[r²SCAN+rVV10] cluster of 4 Cu atoms on the 2×1-reconstructed Ge(100) surface with one H adsorbed on each dimer atom (remark: this method missed its lab check; reactions weren't searched for, so a lower one may exist): energy difference E(surface bonds broken) − E(lowest intact form) = -1.96 eV
[HSE06 on r²SCAN geometries (VASP)] AlSb (aluminium antimonide) (space group F4̄3m), Zr_Al at the ISF on the (111) plane, q = +1, with respect to the same defect in the bulk on the polar fault's low-energy side (remark: not checked against measurements; uncertain by about 0.005 eV from the potential step across the fault): relative energy of the site with local hexagonal stacking 0.5 Å from the fault midplane on the cation-face side = -0.090 eV, relative defect energy ΔE at a hexagonal (h) site 3.1 Å from the fault mid-plane towards the anion-polar face = -0.054 eV
[ωB97M-V without VV10//ωB97X-D3(BJ)] gaseous GaMe2F, name: fluorodimethylgallium (remark: not checked against measurements): α_iso (static, electronic) = 7.94 Å^3
[rev-vdW-DF2] adlayer of acac on Rh(211), 1.78 nm² cell, acac: acetylacetonate (remark: a forced packing, past saturation): work function of the adsorbate-covered surface at 4.5 per nm² = 3.96 eV, average Bader charge per adsorbate at a coverage of 4.5 nm⁻² = -0.52 e
[LDA on r²SCAN+rVV10 geometries] vacuum-separated ZrO₂ (1̄11) slab containing 5 cation layers and constructed from the monoclinic structure (space group P21/c), HCl coverage of 1 per 44 Å² on each side (remark: not checked against measurements; sensitive to the arrangement of H): absolute value of the vacuum-level discontinuity across the film = 0.00 eV
[DD-r²SCAN] AlN (aluminium nitride), Ni substituting for Al, ground-state structure at each charge state q (remark: not checked against measurements): relaxation volume at charge -1, Fermi level at the top of the valence band = 4.0 Å^3, relaxation volume for q = -1, E_F at the CBM = -3.0 Å^3, strain derivative of the defect formation energy, dE_f/dε, for biaxial tension in the (001) plane, q = -1, E_F at the VBM = -205 meV/%, rate of change of the formation energy with uniaxial-stress tensile strain along [100], q = -1, Fermi energy at the valence band edge, lowest value over orientations = -79 meV/%, maximum strain derivative of the defect formation energy over orientations, uniaxial tension along [100], charge state -1, Fermi level at the VBM = -61 meV/%
[HSE06-D3(BJ)//r²SCAN+rVV10 with a ωB97M-V cluster correction] Si(001)-(2×1) with all other surface sites capped by H, reaction SiHCl3(g) → SiHCl2* + Cl* (dissociative adsorption; SiHCl2 goes to the Sn atom and Cl to the Si atom) at the two atoms of one dimer (bare Si and bare Sn), surface supercell of 2.36 nm² (remark: r2SCAN+rVV10 missed its lab check on barriers): E_a (relative to the adsorbed state) = 0.57 eV, E_TS relative to separated reactants = 0.03 eV, E_a,rev = 2.06 eV, overall reaction barrier, maximum energy rise from any state to a subsequent state = 0.57 eV
[rev-vdW-DF2] Mo(NH)I₃ adsorbed on the Mo/N-terminated (001) surface of β-Mo₂N (remark: this method missed its lab check; the program warned about an electronic state; some starts fell apart, so it may be short-lived): energy of formation from Mo(s), HI(g), NH₃(g) and H₂(g) = -6.09 eV
[r2SCAN] amorphous phase of In-Ga-Zn-O with 1:1:2 cation stoichiometry, O atom (bonded to 2 In and 2 Zn; 3.90 Å from the defect) at an O vacancy holding two H (charge +2; as one H on metal and a hydroxyl; the missing O was bonded to 3 In and 1 Zn; nearest metals Zn at 1.9 Å, In at 2.0 Å, In at 2.3 Å, In at 2.9 Å and Zn at 3.7 Å) (remark: such values missed their lab check; a learned potential made the glass; the sign means little, as η is near 1): ¹⁷O NMR quadrupolar coupling parameter C_Q = -1.99 MHz, electric-field-gradient (EFG) asymmetry η = 0.97
[r²SCAN-D4/SMD//B3LYP-D4] HF₂⁻ attack in aqueous solution that breaks the Si–Si bond of SiH-Si below the dimer of a nine-atom Si(100) cluster passivated with hydrogen, direct mechanism with no adduct intermediate, 3 additional explicit waters, etchant concentration 1 mol/L (remark: this method missed its lab check; a lower path may exist): effective activation Gibbs energy at 25 °C (maximum rise above the lowest preceding minimum, reactants included) = 112.5 kJ/mol, log10 of the per-bond transition state theory rate in s⁻¹ at 25 °C in 1 M etchant = -6.9
[r2SCAN] B-ditantalum pentoxide (space group C2/c), Cu substituting for Ta (remark: the spin is unsure): on-site magnetic moment of Cu in the +1 charge state, integrated over the PAW sphere = -0.08 μB, on-site magnetic moment of Cu in the -2 charge state, integrated over the PAW sphere = 1.01 μB, on-site magnetic moment of Cu in the -3 charge state, integrated over the PAW sphere = 0.71 μB
[scalar-relativistic Hartree-Fock] an isolated pair of neutral H and Lu atoms, lowest electronic state found, classical scattering by the repulsive part of the potential, by centre-of-mass energy (remark: not checked against measurements): transport cross section at 100 eV = 1.17 Å², transport cross section at 300 eV = 0.563 Å², transport cross section at 1000 eV = 0.220 Å², transport cross section at 3000 eV = 0.0814 Å²
[rev-vdW-DF2] NHNH on the mixed nitrogen/titanium-terminated TiN (100) surface: change in zero-point energy upon adsorption = 0.06 eV, net adsorbate charge (Bader partitioning of the electron density) = -0.72 e, work function shift on adsorption at 1 adsorbate per 1.07 nm² = -0.21 eV, upper end of the adsorbate's harmonic vibrational spectrum = 3348 cm⁻¹
[optB88-vdW//rev-vdW-DF2] C₂H₂* on NiSi(010) (Ni/Si termination, cell with b < a < c) (remark: the same calculation in rev-vdW-DF2 missed its lab check): E_ads (negative if bound) = -2.69 eV, E_f (vs. CH₄(g), H₂(g)) = 1.74 eV
[B3LYP-D4/C-PCM] the fifth intermediate in the aqueous cleavage of the Ge-O bond of GeF3-OGe(OH)3 (a cluster model of GeO2) by H2O2 (keeping its O-O bond), 3 further explicit waters, etchant at 1 mol/L, associative path; at this point: adduct: length of the Ge–O bond to the leaving group = 2.097 Å
[optB88-vdW//rev-vdW-DF2] elementary step AlH(CH₃)* → Al(CH₃)* + H* at the Al/Rh-terminated (110) surface of RhAl (remark: the same calculation in rev-vdW-DF2 missed its lab check; a bond is so stretched that an adsorbate may be little more than its pieces): forward activation barrier from the adsorbed reactant = 0.04 eV